Calculated properties

When a carbon dopant on a tellurium site in BiSbTe3 (P2/m) (ordered alloy structure, 1a position with a local environment of 4 Sb and 2 Bi, site–neighbour distances averaging 3.21 Å) is calculated with DD-RSH-CAM (remark: a further charge may be stable; this method missed its lab check), the highest stable charge is 0.00 e and the lowest stable charge is -2 e.

We ran r²SCAN-D4/SMD//B3LYP-D4 on the aqueous-phase oxidation of SiH2(GeH3)-GeH3 (a model cluster for SiGe) with H2O2 at the Si-Ge bond (no further explicit waters, etchant at 1 mol/L, one-step oxidation) (remark: this method missed its lab check; another saddle is lower in this method; ωB97M-V's barriers for Ge and SiGe are far above those from measured etch rates) and found that its Gibbs energy barrier at 25 °C (largest rise from the reactants or any minimum reached first) is 157.3 kJ/mol and its log10 of the Eyring rate per bond in s⁻¹ (25 °C, 1 mol/L of etchant) is -14.8.

When the (CH3)2NNH2* → CH3N(CH2)NH2* + H* step on Mo(110) with a PhCH3 precoverage of 1.1 nm⁻² (surface cell area 1.75 nm²) is calculated with optB88-vdW//rev-vdW-DF2 (remark: the same calculation in rev-vdW-DF2 missed its lab check on clean surfaces' barriers), the activation barrier from the adsorbed reactant is 0.53 eV.

When a tungsten dopant on a hafnium site adjacent to a tin dopant on a hafnium site in m-HfO2 (charge -2, spin 1, about C1 symmetry, nucleus: O with 3 Hf at 2.08 to 2.35 Å and 1 W at 2.21 Å, 2.21 Å from the atom with the most spin) is calculated with DD-PBE0 on HSE06 geometries, the isotropic ¹⁷O hyperfine coupling a is -0.53 MHz, the axial ¹⁷O hyperfine coupling b (A∥ = a + 2b) is -2.26 MHz, the quadrupole coupling eQVzz/h of ¹⁷O is -1.84 MHz and the net spin on the atom (in its Voronoi cell) is 0.046 electrons.

We ran r²SCAN on a Zn atom (bonded to 4 O; 3.72 Å from the defect) at interstitial H (charge -1; as H on metal; nearest metals Ga at 1.6 Å, Ga at 2.0 Å, Ga at 2.9 Å, In at 3.0 Å and Zn at 3.3 Å) in amorphous multicomponent oxide with In, Ga and Zn cations in a mole ratio of 1:3:6 (remark: such values missed their lab check; a learned potential made the glass; usually not the lowest form at this charge) and found that its quadrupole coupling C_Q of ⁶⁷Zn is -15.9 MHz and its field-gradient asymmetry η is 0.45.

We ran r²SCAN on an In atom (bonded to 4 O and 1 H; to 5 O without the defect; 1.84 Å from the defect) at an O vacancy holding two H (charge 0; as two H on metals; the missing O was bonded to 2 In and 1 Zn; nearest metals Zn at 1.8 Å, In at 1.9 Å, In at 2.4 Å, In at 3.1 Å and Zn at 3.6 Å) in amorphous In-Zn-O with In:Zn = 1:2 (remark: such values missed their lab check, which had only other elements; a learned potential made the glass) and found that its quadrupole coupling C_Q of ¹¹⁵In is -197 MHz and its field-gradient asymmetry η is 0.56.

When an unsupported (10-10) nanosheet of 6 cation layers taken from the wurtzite polymorph of GaN (P6_3mc) (2×1 lateral cell (33 Å²), no adsorbates, 1 substitutional Y at Ga sites, dopants in the subsurface cation layer) is calculated with LDA on r²SCAN+rVV10 geometries (remark: not checked against measurements), the solution energy (taking up rock-salt YN and giving off wurtzite GaN) is 1.135 eV per Y and the change on doping in the vacuum-level step (face near the dopants minus far face) is -0.50 eV.

When the removal of one surface atom as RhBr3(g) on bare Rh(100) following bromine adsorption, 10.5 × 10¹⁴ cm⁻² Br added (1.15 nm² surface cell) is calculated with RPBE//r²SCAN+rVV10 (remark: not checked against measurements; a rebuilt layer, which a real surface needn't reach; an upper bound; r2SCAN+rVV10's magnetism here may be an artefact), the removal energy (at the easiest site found, with any ligands taken from the surface) is 1.36 eV.

When the loss of CO from Pt(CO)3(NH3) to give Pt(CO)2(NH3) in the gas phase is calculated with CCSD(T)//ωB97X-D3(BJ) (remark: not checked against measurements), the bond dissociation energy at 0 K is 0.60 eV.

When an isolated Au adatom on a 1T-HfSe2 monolayer is calculated with rev-vdW-DF2 (remark: the same calculation in r2SCAN+rVV10 missed its lab check on barriers), the hopping diffusion barrier in the easiest direction is 0.155 eV.

We ran r²SCAN molecular dynamics on one impact of a neutral 50 eV Ar atom on Si(100)-(2×1):Br with one Br per dimer Si atom (incident at 30° from the normal, on a line that passes 1.79 Å from Br 2.1 Å above the top and 1.40 Å from Si at the top, slab at 0 K, depths below the host's highest atom, negative above it) (remark: one trajectory, not a mean) and found that its kinetic energy of the slab (at 460.1 fs) is 9.23 eV.

When V_O near the a-La2O3/a-SiO2 interface (1.2 Å into the amorphous SiO2 from interface 1, total charge 0, reaction: Si-Si + HF → Si-F + H-Si) is calculated with r²SCAN + harmonic transition-state theory (remark: one path at one site in one model; may include a change elsewhere in the stack; only H's modes are counted; no tunnelling; not checked against measurements), the kinetic isotope effect on the forward rate, hydrogen over deuterium (at 125 °C) is 3.5 and the kinetic isotope effect on the forward rate, hydrogen over deuterium (at 400 °C) is 2.2.

When a Zn atom (bonded to 4 O; 2.57 Å from the defect) at an O vacancy (charge +2; the missing O was bonded to 1 In, 1 Ga and 1 Zn; nearest metals Ga at 2.2 Å, In at 2.5 Å, Zn at 2.6 Å, In at 3.1 Å and Ga at 3.5 Å) in amorphous multicomponent oxide with In, Ga and Zn cations in a mole ratio of 3:2:1 is calculated with HSE06 on r²SCAN geometries (remark: such values missed their lab check; a learned potential made the glass; the sign means little, as η is near 1), the quadrupole coupling C_Q of ⁶⁷Zn is -24.7 MHz.

When diffusion of subsurface O toward the Si/Ti-terminated TiSi(210) surface (axes b < c < a, the most weakly bound atom of an adsorbed layer of 10.3 O atoms/nm² (10 per cell), with the others left on the surface, from its most stable site up to 2.15 Å deep to that on the surface) is calculated with rev-vdW-DF2 + harmonic transition-state theory (remark: not checked against measurements), the log10 of the rate constant in s⁻¹ (200 °C) is 3.0, the log10 of the rate constant in s⁻¹ (300 °C) is 4.8 and the log10 of the rate constant in s⁻¹ (400 °C) is 6.1.

When the removal of one surface atom as GaCl3(g) on initially bare GaAs(110), after adsorbing 17.7 Cl per nm² (1.35 nm² cell) is calculated with HSE06//r²SCAN+rVV10 (remark: not checked against measurements; a rebuilt layer, which a real surface needn't reach; an upper bound), the removal energy (at the easiest site found, with any ligands taken from the surface) is 0.05 eV.

When the gas-phase ligand exchange Rh(acac)(cod) + AlI3 → Rh(cod)I + Al(acac)I2 (acac: acetylacetonate, cod: 1,5-cyclooctadiene) is calculated with ωB97X-D3(BJ), the transition-state entropy at 298 K and 1 bar (relative to the separated reactants, singlet path, step 2 of 2) is -205.0 J/(mol K) and the zero-point contribution to the transition-state enthalpy (relative to the separated reactants, singlet path, step 2 of 2) is 3.3 kJ/mol.